* Cd3MgSSe3 (space group No. 160): PBEsol stiffness matrix element C13 37.25 GPa, stiffness matrix element C33 83.28 GPa, stiffness matrix element C44 13.43 GPa, Poisson's ratio ν_H in the Hill approximation 0.364, isotropic aggregate V_P 3.880 km s⁻¹, aggregate shear-wave velocity V_S 1.791 km s⁻¹
* LiCuAl2S4 (space group I-4): PBEsol stiffness matrix element C13 57.42 GPa, stiffness matrix element C33 94.11 GPa, stiffness matrix element C44 38.94 GPa, Poisson's ratio ν_H in the Hill approximation 0.317, isotropic aggregate V_P 6.117 km s⁻¹, aggregate shear-wave velocity V_S 3.169 km s⁻¹